Computed values

| compound | symmetry | functional | density [g cm⁻³] |
|---|---|---|---|
| Heusler Ni2ZrGa | - | r2SCAN | 8.30 |
| Ba2Ag3InGe4 | P-4m2 | r2SCAN | 7.02 |